Simulation summary

1. Ti2GaAl (Cmmm): PBEsol transverse wave speed cT in a polycrystalline solid 3.739 km/s, elastic Debye temperature θD 496.3 K